Computed values

At the DFT (r2SCAN) level, VCrC in P21/c shows a shear modulus of 142 GPa, a Young's modulus of 344 GPa, a Poisson ratio of 0.21, a density of 6.09 g/cm³, a hydrostatic bulk modulus of 198 GPa and a universal anisotropy index of 0.06.
According to DFT (r2SCAN), Sn2Ga4Sr in No. 15 has a states at Fermi level with spin-orbit coupling of 0.23 per eV per atom.
According to DFT (r2SCAN), AgNaCsH3 in No. 11 has an electron mass (along b) of 0.52 m_e, an electron mass (at 8° from a) of 0.55 m_e and an electron mass (at 8° from the normal to the ab plane) of 0.73 m_e.
At the DFT (r2SCAN) level, Ga2AuCuLa in No. 44 shows a resistivity times mean free path along worst axis of 15.9 ×10⁻¹⁶ Ω m².
At the DFT (r2SCAN) level, Pt3MgCa2 in No. 166 shows a states at Fermi level with spin-orbit coupling of 0.35 per eV per atom and a cohesive energy with spin-orbit coupling of 4.49 eV/atom.
According to r2SCAN + spin-orbit coupling, NbSeSCl2 in P-1 has a valence spin splitting of 0.00 meV, a valence spin splitting coefficient α of 0.00 eV Å, a conduction spin splitting of 0.00 meV and a conduction spin splitting coefficient α of 0.00 eV Å.
According to r2SCAN+rVV10, Rb6O2Se in No. 12 has an electron mass (at 11° from the normal to the bc plane) of 0.39 m_e, an electron mass (along b) of 0.41 m_e and an electron mass (at 11° from c) of 0.43 m_e.
At the DFT (r2SCAN) level, Pd6Ba2AsP in No. 166 shows a volume of 21.0 Å³/atom.
According to DFT (r2SCAN), Cr3InMg2S8 in No. 166 has a band centre from the valence band top (filled shells, S 3p) of -2.43 eV.
According to DFT (r2SCAN), AuNi2Sc in No. 123 (remark: metallic, and in good metals electrons carry most of the heat) has a bulk over shear modulus of 2.21, a longitudinal sound speed of 4.94 km/s, a transverse sound speed of 2.62 km/s, a mean sound speed of 2.93 km/s, a Debye temperature of 362 K and a minimum lattice thermal conductivity of 0.97 W/(m K).
According to DFT (r2SCAN), Au2PdNi in No. 123 has a states at the Fermi level of 0.69 per eV per atom.
At the r2SCAN+rVV10 level, BaGeP2 in No. 15 shows a bulk over shear modulus of 1.91, a longitudinal sound speed of 4.62 km/s, a transverse sound speed of 2.57 km/s, a mean sound speed of 2.86 km/s, a Debye temperature of 288 K and a minimum lattice thermal conductivity of 0.62 W/(m K).
At the DFT (r2SCAN) level, Ga4Ni6Ca in No. 187 shows a plasma frequency of 3.45 eV, a rms Fermi velocity of 3.67 ×10⁵ m/s, a resistivity times mean free path of 17.2 ×10⁻¹⁶ Ω m², a lowest plasma frequency of 3.09 eV, a highest plasma frequency of 3.62 eV and a resistivity times mean free path along best axis of 16.4 ×10⁻¹⁶ Ω m².
At the DFT (r2SCAN) level, Sc2AlGe2 in Immm shows an elastic constant (C44) of 41.8 GPa, an elastic constant (C55) of 81.9 GPa and an elastic constant (C66) of 54.9 GPa.
At the DFT (r2SCAN) level, Zn2Cu5Ge in No. 139 shows a shear modulus of 37.6 GPa, a Young's modulus of 103 GPa, a Poisson ratio of 0.38, a density of 8.72 g/cm³, a hydrostatic bulk modulus of 138 GPa and a universal anisotropy index of 9.7.
According to DFT (r2SCAN), Sr4PtO6 in R-3c has a shear modulus of 54.8 GPa, a Young's modulus of 140 GPa, a Poisson ratio of 0.28, a density of 6.52 g/cm³, a hydrostatic bulk modulus of 104 GPa and a universal anisotropy index of 0.22.